- amorphous 35.6Al2O3–33.9La2O3–30.5SiO2 (mol%): DFT-r2SCAN (remark: a learned potential made the glass) per-atom formation energy -3.353 eV per atom
- amorphous Mg53Si47 oxynitride with 11% N: DFT-r2SCAN (remark: a learned potential made the glass) per-atom formation energy -2.703 eV per atom
- a-Si0.42La0.35Al0.23O1.374N0.224: DFT-r2SCAN (remark: a learned potential made the glass) per-atom formation energy -2.981 eV per atom
- a-Ge20Si19S40.9Te20.1: r2SCAN+D3 (remark: a learned potential made the glass) per-atom formation energy -0.321 eV per atom
- a-Sb16Si8Te54.7S21.3: r2SCAN+D3 (remark: a learned potential made the glass) per-atom formation energy -0.114 eV per atom
- amorphous Ge26As22Te33.8Se18.2: r2SCAN+D3 (remark: a learned potential made the glass) per-atom formation energy 0.016 eV per atom
- amorphous 62.1SiO2–22.8Ta2O5–15.2Al2O3 (mol%): DFT-r2SCAN (remark: a learned potential made the glass) per-atom formation energy -2.950 eV per atom
- amorphous Ge37Se63: r2SCAN+D3 (remark: a learned potential made the glass) per-atom formation energy -0.185 eV per atom
- a-As49Ga9Se31.9Te10.1: r2SCAN+D3 (remark: a learned potential made the glass) per-atom formation energy -0.063 eV per atom
- a-Si0.7Sc0.24Ti0.06O0.999N0.587: DFT-r2SCAN (remark: a learned potential made the glass) per-atom formation energy -2.335 eV per atom
- a-Si0.55Al0.45O1.521N0.169: DFT-r2SCAN (remark: a learned potential made the glass) per-atom formation energy -2.759 eV per atom
- a-Ge18Si7Se75: r2SCAN+D3 (remark: a learned potential made the glass) per-atom formation energy -0.182 eV per atom
- amorphous 64SiO2–36MgO (mol%): DFT-r2SCAN (remark: a learned potential made the glass) per-atom formation energy -2.906 eV per atom
- a-Si20Te70.4Se9.6: r2SCAN+D3 (remark: a learned potential made the glass) per-atom formation energy -0.003 eV per atom
- amorphous Si64Al36 oxynitride with 35% N: DFT-r2SCAN (remark: a learned potential made the glass) per-atom formation energy -2.249 eV per atom
- amorphous Si56Al44 oxynitride with 11% N: DFT-r2SCAN (remark: a learned potential made the glass) per-atom formation energy -2.753 eV per atom
- a-Si0.89Al0.11O1.274N0.448: DFT-r2SCAN (remark: a learned potential made the glass) per-atom formation energy -2.343 eV per atom
- a-Si0.8Al0.2O1.289N0.407: DFT-r2SCAN (remark: a learned potential made the glass) per-atom formation energy -2.418 eV per atom
- amorphous Si90Y10 oxynitride with 8% N: DFT-r2SCAN (remark: a learned potential made the glass) per-atom formation energy -2.815 eV per atom
- amorphous Si₂₄.₂La₈.₇Y₆.₇O₃₈N₂₂.₃: DFT-r2SCAN (remark: a learned potential made the glass) per-atom formation energy -2.515 eV per atom
- a-Si0.92Sc0.08O0.98N0.653: DFT-r2SCAN (remark: a learned potential made the glass) per-atom formation energy -2.096 eV per atom
- a-As26Se74: r2SCAN+D3 (remark: a learned potential made the glass) per-atom formation energy 0.023 eV per atom
- a-Ta0.4Si0.35Y0.25O1.287N0.526: DFT-r2SCAN (remark: a learned potential made the glass) per-atom formation energy -2.545 eV per atom
- a-Si0.79Sc0.21O1.197N0.465: DFT-r2SCAN (remark: a learned potential made the glass) per-atom formation energy -2.465 eV per atom
- a-Si0.88Al0.12O1.743N0.131: DFT-r2SCAN (remark: a learned potential made the glass) per-atom formation energy -2.760 eV per atom
- a-Sb19Ge15Te66: r2SCAN+D3 (remark: a learned potential made the glass) per-atom formation energy 0.020 eV per atom
- amorphous 93SiO2–7Ta2O5 (mol%): DFT-r2SCAN (remark: a learned potential made the glass) per-atom formation energy -2.923 eV per atom
- a-Si0.94Sc0.06O1.267N0.469: DFT-r2SCAN (remark: a learned potential made the glass) per-atom formation energy -2.356 eV per atom
- a-Si0.44Ta0.4La0.16O1.846N0.183: DFT-r2SCAN (remark: a learned potential made the glass) per-atom formation energy -2.852 eV per atom
- a-Si0.79Sr0.21O1.236N0.369: DFT-r2SCAN (remark: a learned potential made the glass) per-atom formation energy -2.517 eV per atom
- amorphous 50SiO2–41SrO–9TiO2 (mol%): DFT-r2SCAN (remark: a learned potential made the glass) per-atom formation energy -3.141 eV per atom
- a-Si0.73Al0.21La0.06O1.032N0.556: DFT-r2SCAN (remark: a learned potential made the glass) per-atom formation energy -2.274 eV per atom